First-principles data

At the r2SCAN+rVV10 level, the band of the rock of CH3 bonded to N (mixed with the antisymmetric N-C stretch of CH3 bonded to N; the 3rd highest in wavenumber of 4 such; 2 modes per cell) at the reacting site after the step Hf(NMe2)4 → Hf(NMe2)3* + NMe2* on clean (0001) surface of ruthenium (1.0 nm² cell) (remark: not checked against measurements; the product may have lower forms) shows an infrared intensity (per cell, field normal to the surface) of 0.0 km/mol.

According to transition-state theory on HSE06-D3(BJ)//r2SCAN+rVV10, the reaction RuO4 → RuO4 (which only trades O with the surface, and is left with no bond to it) on a-SiO2 (F coverage: 4.1 nm⁻²) (1.45 nm² cell, gas at 10 Pa) (remark: r2SCAN+rVV10 missed its lab check on sticking probabilities; one patch of a glass that a learned potential made; the slab has a lower form; with estimated vibrations) has a Arrhenius activation energy of the reaction from the adsorbed state (250 °C) of 2.65 eV, a log10 of the rate constant of the reaction from the adsorbed state in s⁻¹ (250 °C) of -14.4 and a log10 of the reaction probability per collision (250 °C) of -24.8.

According to r2SCAN-D4//ωB97X-D3(BJ), gaseous NOI (name: iodooxonitrogen) (remark: not checked against measurements) has a vertical ionization energy of 9.60 eV, an adiabatic ionization energy of 9.25 eV, a vertical electron affinity of 1.59 eV and an adiabatic electron affinity (the anion is in loosely held pieces) of 2.28 eV.

According to ωB97M-V//ωB97X-D3(BJ), an intermediate of the gas-phase ligand exchange Ta(CH3)3Cl2 + BH3 → TaH(CH3)2Cl2 + BH2CH3 (singlet, with both the old and the new bonds) (remark: not checked against measurements) has an enthalpy at 298 K relative to the separated reactants of -73.9 kJ/mol.

At the PBEsol ΔSCF on r2SCAN geometries level, the As_Si-F_i complex in diamond cubic silicon (space group Fd-3m) (charge 0, atom: F with 1 Si at 1.78 Å, part of the defect) (remark: such values missed their lab check, which had only other elements; one k-point can split like atoms by about 0.3 eV) shows a core-level F 1s binding-energy shift (relative to interstitial F at charge +1) of -3.35 eV.

According to HSE06 on r2SCAN+rVV10 geometries, wurtzite GaN, 180° domain wall, (11-20) wall plane (the armchair inversion boundary, at -4% biaxial strain across the polar axis) (remark: not checked against measurements) has a wall energy of 454.7 mJ/m² and a barrier for the whole wall to move one step of 440.5 mJ/m².

According to rev-vdW-DF2, the reaction Si(CH3)3(OH)* → Si(CH3)3* + OH* on Mo(110) (remark: this method missed its lab check) has an activation barrier from the adsorbed reactant of 0.51 eV and an energy of the transition state relative to the gas-phase reactant of -0.50 eV.

According to LAK on r2SCAN geometries, an H atom (neighbours Ga at 1.57 Å (which has 4 O); nearest O at 2.47 and 2.63 Å) at an O vacancy holding one H (charge 0; as H on metal; the missing O was bonded to 2 Ga; nearest metals Ga at 1.8 Å, Ga at 2.5 Å, Zn at 2.7 Å, Ga at 2.8 Å and Zn at 3.0 Å) in amorphous InGaZnO_x (In/Ga/Zn molar ratio 1/4/1) (remark: a learned potential made the glass; this form is never the stable one in HSE06) has a net s spin on the atom (in its PAW sphere) of 0.002 electrons.

According to harmonic transition-state theory on rev-vdW-DF2, Al(CH3CH(CH2)CH3)2Br* → Al(CH3CH(CH2)CH3)Br* + CH3CH(CH2)CH3* on the Al-terminated γ-TiAl(110) surface (remark: this method missed its lab check on barriers) has a log10 of the forward rate constant in s⁻¹ (200 °C) of 12.1, a log10 of the forward rate constant in s⁻¹ (300 °C) of 12.3, a log10 of the forward rate constant in s⁻¹ (400 °C) of 12.4, a log10 of the backward rate constant in s⁻¹ (300 °C, per site at unit coverages) of 10.1 and a log10 of the reaction probability per collision from the gas (300 °C) of 0.0.

According to rev-vdW-DF2//r2SCAN+rVV10, AlCl3 adsorbed on chlorinated α-Al2O3(0001), with 5.1 terminal Cl and 5.1 bridging OH per nm² (coverage 0.73 per nm², intact) (remark: not checked against measurements; counts from the monomer, though the vapour can be largely dimers) has an adsorption energy (negative if bound) of -0.60 eV.

At the r2SCAN+rVV10 level, an orthorhombic (Pca2_1) HfO2(001) ferroelectric capacitor with Au(111) electrodes at zero bias (8 cation planes thick, fcc Au strained to fit the film, abrupt single-domain model, polarization counted from cubic fluorite, planes counted from the interface that the polarization points away from) (remark: not checked against measurements; an electrode reconstructed) shows an out-of-plane polar cation-anion offset in cation plane 2 of 0.37 Å, an out-of-plane polar cation-anion offset in cation plane 3 of 0.29 Å, an out-of-plane polar cation-anion offset in cation plane 4 of 0.30 Å, an out-of-plane polar cation-anion offset in cation plane 5 of 0.30 Å, an out-of-plane polar cation-anion offset in cation plane 6 of 0.31 Å and an out-of-plane polar cation-anion offset in cation plane 7 of 0.34 Å.

At the PBEsol (partly with r2SCAN force constants) + T-matrix and Boltzmann transport level, Mn_Mg in rock-salt magnesium oxide (charge +2, 3 unpaired electrons, no free-carrier scattering, 1e20 defects/cm³) (remark: the same calculation in r2SCAN missed its lab check on dopants that give free carriers; leaves out scattering by the defect's spin or reorientation) shows a lattice thermal conductivity at 300 K (with only the defect's mass change) of 47.3 W/(m K).

According to HSE06 on r2SCAN geometries, 4H-SiC:P (P63mc, [P] = 1.0×10²¹ cm⁻³, 2.08% of C sites) (periodic array of neutral dopants, site beside 4 Si (hexagonal), at the undoped r2SCAN lattice, site symmetry 3m, no spin-orbit coupling) (remark: not checked against measurements; another form is close in energy, and other methods may prefer it) has a band velocity relative to the undoped band's (corrected for the array's band folding, at the Fermi surface) of 0.98, a spectral weight kept by the unfolded band (at the Fermi surface) of 97 %, a share of the band on P (at the Fermi surface) of 2.7 % and a share of the band on the replaced atom before doping (at the Fermi surface) of 0.4 %.

According to LAK on r2SCAN geometries, a Zn atom (bonded to 4 O; 2.72 Å from the defect) at an O vacancy holding two H (charge 0; as two H on metals; the missing O was bonded to 3 In; nearest metals In at 2.1 Å, In at 2.1 Å, In at 2.1 Å, Ga at 3.2 Å and Zn at 3.7 Å) in amorphous InGaZnO_x (In/Ga/Zn molar ratio 1/2/1) (remark: such values missed their lab check; a learned potential made the glass) has a quadrupole coupling C_Q of ⁶⁷Zn of -24.5 MHz.

At the transition-state theory on optB88-vdW//r2SCAN+rVV10 level, the reaction butanal → C4H7O* + H* (by C-H scission, with the H going to the surface's N) on clean (100) surface of TiN (1.16 nm² cell, gas at 10 Pa) (remark: r2SCAN+rVV10 missed its lab check on sticking probabilities; the path was followed in a higher electronic state; the product can fall back, so it assumes a further step that takes 1 s; with estimated vibrations) shows a log10 of the net rate per site in s⁻¹, ignoring competing reactions (150 °C) of -7.3, a log10 of the net rate per site in s⁻¹, ignoring competing reactions (250 °C) of -7.3, a log10 of the net rate per site in s⁻¹, ignoring competing reactions (350 °C) of -8.3 and a log10 of the net rate per site in s⁻¹, ignoring competing reactions (450 °C) of -9.1.

At the HSE06 (partly with r2SCAN force constants) + T-matrix level, interstitial Al in C (space group Fd-3m) (charge -1) (remark: not checked against measurements; from a small supercell, whose images affect the defect strongly) shows a resonant phonon-scattering frequency of 9.9 THz.

At the harmonic transition-state theory on r2SCAN+rVV10//rev-vdW-DF2 level, Al(N(CH3)2)3* + RhF6* → Al(N(CH3)2)3F* + RhF5* on the Al/Rh-terminated RhAl(110) surface (remark: the same calculation in rev-vdW-DF2 missed its lab check on barriers; the path may rise further; only an estimate, as no saddle converged; further bonds break past the saddle) shows a log10 of the backward rate constant in s⁻¹ (300 °C, per site at unit coverages) of -21.7.

At the r2SCAN-D4//ωB97X-D3(BJ) level, the gas-phase dissociative ionization e⁻ + SiMe(NCO) → SiMe + NCO⁺ + 2 e⁻ (remark: not checked against measurements) shows a thermochemical threshold energy at 0 K of 16.42 eV.

At the scalar-relativistic r2SCAN level, an isolated pair of neutral As and Ba atoms (lowest electronic state found, spin-unrestricted) shows a net number of unpaired spins (0.7 Å apart) of 5, a net number of unpaired spins (0.8 Å apart) of 1, a net number of unpaired spins (0.9 Å apart) of 1, a net number of unpaired spins (1 Å apart) of 1, a net number of unpaired spins (1.1 Å apart) of 1 and a net number of unpaired spins (1.2 Å apart) of 1.

At the r²SCAN level, Ga_Si in β-silicon nitride shows a unpaired electrons (charge 0) of 1, a unpaired electrons (charge -1) of 0.0 and a local moment on the Ga atom (charge 0, in its PAW sphere) of -0.01 μB.

According to r2SCAN+rVV10, the reaction SiCl3CH3(g) → SiCl2CH3* + Cl* (dissociative adsorption) at two neighbouring atoms of a step's edge (bare Si and bare Si) on otherwise H-terminated 4H-SiC(000-1) with bilayer steps (2.62 nm² cell) has a Si-Si distance at the transition state (a bond that the reaction forms) of 3.73 Å, a Cl-Si distance at the transition state (a bond that the reaction forms) of 2.80 Å, a Si-Cl distance at the transition state (a bond that the reaction breaks) of 2.09 Å and a lower bound on the transition state's imaginary frequency of 42 cm-1.

At the r2SCAN with HSE06 band edges + a polaron self-interaction correction level, Na on Zr's site in HfZrO4 (space group P-1) (an ordered alloy) (remark: an unsure finite-size correction; a charge may not be stable; the host's gap may be too narrow; the carriers probably lie mostly on the host's atoms) shows a transition level above valence band (-2/-3) of 1.58 eV and a transition level below conduction band (-2/-3) of 3.79 eV.

At the transition-state theory on HSE06-D3(BJ)//r2SCAN+rVV10 level, Hf(NO3)4 adsorbed on amorphous HfO2 with 6.7 OH per 100 Å² of surface (1.19 nm² cell, gas at 10 Pa) (remark: not checked against measurements; a lower, reacted state exists; one patch of a glass that a learned potential made) shows a log10 of the equilibrium fractional coverage by the intact molecule, ignoring reactions (250 °C) of 0.0.

According to RPBE//rev-vdW-DF2, the elementary step CH3O* + * → CH3* + O* on tetragonal MoSi2(112) with Si termination (remark: not checked against measurements) has a reaction energy (each species adsorbed separately) of -0.78 eV.

According to rev-vdW-DF2//PBE0-D3(BJ), the gas-phase reaction Al(CH2CHCH2)(CH3)2 → Al(CH3)2 + CH2CHCH2 (remark: not checked against measurements) has a reaction enthalpy at 298 K of 267.9 kJ/mol.

According to GGA-PBEsol, B1-phase ZnO with Sc occupying 4.17% of the cation sites and 2.08% of the cation sites vacant for charge compensation (stress-free, one quasi-random Zn45Sc2O48 cell) has a lattice constant a of 4.269 Å.

At the harmonic transition-state theory on RPBE//rev-vdW-DF2 level, the reaction Ir(EtCp)* → Ir* + (EtCp)* on Al/Ir-terminated IrAl(110) (remark: the barrier may be too low, as DFT didn't follow the whole path; a much lower path may exist; DFT didn't follow the whole path) shows a log10 of the forward rate constant in s⁻¹ (200 °C) of -16.5, a log10 of the forward rate constant in s⁻¹ (300 °C) of -11.5, a log10 of the forward rate constant in s⁻¹ (400 °C) of -8.0 and a log10 of the backward rate constant in s⁻¹ (300 °C, per site at unit coverages) of 1.3.

At the ωB97X-D3(BJ) level, the gas-phase reaction SiBr4 + HCl → SiBr3Cl + HBr shows an activation entropy at 298 K and 1 bar (from separated reactants, singlet path) of -130.4 J/(mol K) and a zero-point contribution to the activation enthalpy (from separated reactants, singlet path) of -1.4 kJ/mol.

At the B2GP-PLYP-D3(BJ)//ωB97X-D3(BJ) level, the gas-phase ion-pair formation e⁻ + GeMe3Br → GeMe3⁺ + Br⁻ + e⁻ (remark: not checked against measurements) shows a thermochemical threshold energy at 0 K of 6.91 eV.

At the r2SCAN with semicore states level, an O atom (bonded to 1 In and 2 Zn at 1.90 to 2.09 Å) in amorphous InGaZnO_x (In/Ga/Zn molar ratio 2/1/3) (defect-free, quenched sample 2) (remark: such values missed their lab check; a learned potential made the glass) shows a quadrupole coupling C_Q of ¹⁷O of 3.12 MHz.

At the r2SCAN-D4//PBE0-D3(BJ) level, the gas-phase reaction TiCp(NMe2)3 + SiH4 → TiCpH(NMe2)2 + SiH3(NMe2) (remark: not checked against measurements; a lower saddle may have been missed) shows an activation enthalpy at 298 K (one step, from separated reactants) of 81.2 kJ/mol.

According to ωB97M-V without VV10//ωB97X-D3(BJ), gaseous Y(SiH3)3 (name: tris(silyl)yttrium) has a dipole moment of 2.46 D.